First-principles data

DFT-r2SCAN predicts that tetragonal Ag<sub>2</sub>Na<sub>2</sub>Br<sub>3</sub>Cl in P4/mmm, tetragonal has a calculated bandgap energy of 1.55 eV.
DFT-r2SCAN predicts that orthorhombic Ga<sub>5</sub>Zn<sub>6</sub>Ca<sub>3</sub> in Imm2, orthorhombic has a calculated bandgap energy of 0.00 eV.
DFT-HSE06 gives orthorhombic Ag<sub>2</sub>K<sub>3</sub>Cl<sub>5</sub> in Imm2, orthorhombic a calculated bandgap energy of 4.10 eV.
DFT-HSE06 predicts that Tl5O2Cl in Pm has a calculated bandgap energy of 1.19 eV.
DFT-r2SCAN gives cubic ZnTi<sub>3</sub>O in Pm-3m, cubic a calculated bandgap energy of 0.00 eV.
DFT-HSE06 gives tetragonal CaB<sub>2</sub>O<sub>4</sub> in I-4, tetragonal a calculated bandgap energy of 8.71 eV.
DFT-r2SCAN gives monoclinic IrRuSb<sub>2</sub> in P2<sub>1</sub>/c, monoclinic a calculated bandgap energy of 0.00 eV.
DFT-HSE06 gives rhombohedral Cu<sub>3</sub>K<sub>3</sub>As<sub>2</sub> in R-3m, rhombohedral a calculated bandgap energy of 2.05 eV.
DFT-HSE06 predicts that NaAg3S2 in Fd-3m has a calculated bandgap energy of 1.95 eV.
evGW0 predicts that ilmenite NbNaO<sub>3</sub> has a calculated bandgap energy of 6.66 eV. Experiment gives NbNaO3 (Pbcm) a band gap of 3.48 eV.
GW (G0W0 from r²SCAN) predicts that orthorhombic SrNaAs in Pnma, orthorhombic has a calculated bandgap energy of 2.10 eV.
DFT-HSE06 gives orthorhombic Zr<sub>2</sub>LiN<sub>3</sub> in Cmcm, orthorhombic a calculated bandgap energy of 1.36 eV.
DFT-HSE06 gives tetragonal GaLiH<sub>4</sub> in I4<sub>1</sub>, tetragonal a calculated bandgap energy of 4.91 eV.
DFT-HSE06 gives Cs3AuSn4 in Pmmn a calculated bandgap energy of 1.03 eV.
DFT-r2SCAN gives orthorhombic Cd<sub>2</sub>SrBaS<sub>4</sub> in Pmc2<sub>1</sub>, orthorhombic a calculated bandgap energy of 2.02 eV.
r²SCAN+rVV10 gives orthorhombic Al<sub>4</sub>As<sub>2</sub>O<sub>9</sub> in Pbam, orthorhombic a calculated bandgap energy of 4.29 eV.
DD-r²SCANH with spin-orbit coupling predicts that cubic Ca3AsBr3 in Pm-3m, #221 has a calculated bandgap energy of 3.05 eV.
DFT-HSE06 gives orthorhombic VNbO<sub>5</sub> in Pna2<sub>1</sub>, orthorhombic a calculated bandgap energy of 3.41 eV.
GW (G0W0 from r²SCAN) gives orthorhombic AlLiS<sub>2</sub> in Pna2<sub>1</sub>, orthorhombic a calculated bandgap energy of 6.31 eV.
r²SCAN+rVV10 predicts that monoclinic Zr<sub>2</sub>Sc<sub>3</sub>KCs<sub>2</sub>S<sub>10</sub> in Cm, monoclinic has a calculated bandgap energy of 1.85 eV.
DFT-HSE06 predicts that orthorhombic GaTeCl in Pnnm, orthorhombic has a calculated bandgap energy of 2.93 eV.
DFT-r2SCAN predicts that B19 IrMo in Pmma, orthorhombic has a calculated bandgap energy of 0.00 eV. Experimentally, it has a band gap of 0 eV (a metal, no gap).
DFT-r2SCAN predicts that InThTe in P4/nmm has a calculated bandgap energy of 0.00 eV.
DFT-HSE06 predicts that RbYHgS3 in P21/m has a calculated bandgap energy of 2.74 eV.